First-principles data

Q: What does LDA give for titanium monosilicide (Cmmm)?
A: The D(E) averaged from about 0.2 eV below to about 0.2 eV above EF is 0.523 states/eV per atom.

Task: estimate the PBE result for indium monochloride (Cmcm).
Answer: computed maximum bandgap in the neighbourhood of the Fermi energy 0.800 eV and computed energy of the lowest unoccupied state relative to the highest occupied state 0.800 eV

Q: What does PBEsol give for InGa2Al2P5 (R3m)?
A: The hole effective mass (harmonic mean over directions) is 0.304 m_e, the modulus of rigidity (Hill average) is 44.68 GPa, the E_VRH is 113.2 GPa, the C11 is 147.7 GPa and the C12 is 50.50 GPa.

Q: What does PBEsol give for the magnesium aluminum titanium nitride MgAl2TiN4 (P-6m2)?
A: The ρ_calc is 3.496 g/cm³, the mean nearest-neighbour distance is 1.932 angstrom, the lattice parameter a is 3.330 angstrom, the lattice parameter c is 9.007 angstrom and the mean nearest-neighbour (NN) distance of aluminum for a coordination number of 4 is 1.955 angstrom.

Task: estimate the r2SCAN result for a neutral silicon vacancy defect (VSi) (site 1 of 2) in Si3GeO8 (Cmmm) (24-atom supercell).
Answer: mean outward NN displacement Δr around the defect 0.123 angstrom and largest displacement of a host atom 0.166 angstrom

Q: What does rev-vdW-DF2 give for a sheet of alpha-molybdenum(IV) telluride (1 monolayer)?
A: The ΔEf is -0.17 eV/atom.

Q: What does PBE+D3(BJ) give for a neutral selenium vacancy defect (VSe) (3-fold site) in Sc2Se2Te (R3m) (35-atom supercell at -1% (0001) epitaxial strain)?
A: The mean outward NN displacement Δr around the defect is 0.173 angstrom and the largest displacement of a host atom is 0.177 angstrom.

Task: estimate the HSE06@PBE result for a sheet of diindium pentatelluride (Cmc21) (1 monolayer).
Answer: computed lowest direct bandgap 1.861 eV

Task: estimate the r2SCAN result for a (100)-oriented surface of AuPS4 (I-4) (thickness t = 9.8 Å).
Answer: conduction band minimum below the vacuum level 5.33 eV

Task: estimate the WC result for a (100)-oriented surface of Ga3AsSb2 (Imm2) (thickness t = 8.4 Å).
Answer: computed band gap 0.78 eV

Task: estimate the PET-MAD-S 1.6 (machine-learned potential) result for a neutral carbon vacancy defect (VC) (site 3 of 3) in hafnium tantalum niobium carbide HfTaNbC3 (Imm2) (supercell size: 30 atoms, reference: pure elements).
Answer: formation enthalpy 0.99 eV

Task: estimate the PBE result for a (100)-oriented surface of palladium nickel germanide PdNiGe2 (Pmn21) (thickness t = 14.3 Å).
Answer: WF 4.53 eV

Task: estimate the PBEsol result for a (100) film of zirconium titanium silicide ZrTiSi2 (thickness ≈ 7 Å, indices referred to the ordered cell, Ta substituted for the outermost Ti).
Answer: mean nearest-neighbour distance 2.497 angstrom, vertical height h between the lowest and highest atoms 5.803 angstrom and substituent–host NN distance in the slab 2.484 angstrom

Q: What does LDA give for the (001) surface of Co2SbAsSe2 (P21) (11.6 Å film) (remark: doubtful: it includes the strain energy of another functional's geometry)?
A: The surface formation energy is 1.37 J/m².

Q: What does PBEsol give for Zn5S4Se (Cm)?
A: The lowest zone-centre optic mode frequency (negative when imaginary) is 66.84 1/cm, the mean electronic dielectric constant ε∞ is 6.328 and the static refractive index n(0) averaged over directions is 2.515.

Q: What does LDA give for cadmium substituting for gallium (CdGa) (next to 4 Ga and 8 Ta) in Ta2Ga3 intermetallic (P4/m) (1 out of 18)?
A: The D(E) averaged from about 0.4 eV below to about 0.4 eV above EF is 0.447 states/eV per atom.

Q: What does PBE give for the zirconium iron palladium silicide ZrFePdSi2 (I-4m2)?
A: The ΔEf is -0.67 eV/atom.

Task: estimate the r2SCAN result for a neutral nitrogen vacancy defect (VN) in Hf3CN2 (P-3m1) (supercell size: 24 atoms, reference: pure elements) (remark: doubtful).
Answer: formation enthalpy 3.89 eV

Q: What does PBE give for the magnesium cobalt titanium oxide MgCoTi2O6 (R3)?
A: The largest on-site spin moment is 2.421 μB and the ΔE_mix vs. R-3 CoTiO3 and R-3 MgTiO3 is 5.214 meV atom⁻¹.

Q: What does PBE0@PBE give for GeSiO4 (Cmmm)?
A: The computed band gap is 5.80 eV.

Q: What does LDA give for a neutral silicon-on-titanium antisite defect (SiTi) in TiSiN2O (P1) (supercell size: 30 atoms, reference: pure elements)?
A: The formation enthalpy is 0.37 eV.

Q: What does PBE give for a neutral hydrogen interstitial defect (H(i)) in zinc metasilicate (C2/m) (30-atom supercell)?
A: The largest displacement of a host atom is 0.225 angstrom.

Task: estimate the PBEsol result for YLuO3 (R3c) (remark: doubtful).
Answer: hole effective mass (harmonic mean over directions) 1.835 m_e

Q: What does PET-MAD-S 1.6 (machine-learned potential) give for the (11-20) surface of CuPt-ordered GaAlAs2 (R3m) (18.0 Å film)?
A: The surface formation energy is 0.78 J/m².

Task: estimate the PBE result for a neutral titanium vacancy defect (VTi) (next to 6 N) in NbTi2CN2 (P3m1) (24-atom supercell).
Answer: mean outward NN displacement Δr around the defect 0.085 angstrom and largest displacement of a host atom 0.086 angstrom

Q: What does r2SCAN give for NbTi3C4 (R-3m)?
A: The D(E) averaged from about 0.4 eV below to about 0.4 eV above EF is 0.230 states/eV per atom.

Q: What does PBE give for Hf2Zr2TiWN6 (C2)?
A: The mean nearest-neighbour (NN) distance of titanium for a coordination number of 6 is 2.215 angstrom and the mean nearest-neighbour (NN) distance of tungsten for a coordination number of 6 is 2.258 angstrom.

Q: What does PBE give for Bi substituting for Pb in a sheet of PbFI (under +1.5% of biaxial strain in its plane, 1 in 8)?
A: The total spin magnetic moment of the cell is 1 μB and the largest on-site spin moment is 0.307 μB.

Q: What does PBE give for a (100)-oriented surface of WGeSi (C2/m) (thickness t = 16.0 Å)?
A: The WF is 4.48 eV.

Task: estimate the PBE+D3(BJ) result for a sheet of NbWS3Se (C2/m) (2 layers).
Answer: WF 5.91 eV

Task: estimate the PBEsol result for TiMo2RuN2 (Imm2).
Answer: ΔEf -0.60 eV/atom

Q: What does RPBE give for a neutral lithium interstitial defect (Li(i)) in willemite-II trisilicon tetranitride (N-rich limit, 28-atom supercell) (remark: doubtful: it includes the strain energy of another functional's geometry)?
A: The formation enthalpy is 4.74 eV.